* amorphous HfO$_{2}$ with 6.7×10¹⁴ OH/cm², reaction [C6H6N]* + ZnEt2 → Et* + [C6H6N]ZnEt (ZnEt2 = diethylzinc) at a full inhibitor layer of aniline (bound by aniline + OH* → C6H6N* + H2O; 4.2 per nm²), less one molecule per cell,, slab cell with a surface area of 1.19 nm²: rev-vdW-DF2//r2SCAN+rVV10 (remark: not checked against measurements; one patch of a glass that a learned potential made) reaction energy before product desorption, relative to the separated reactants 0.49 eV, energy of the separated products relative to the separated reactants 1.23 eV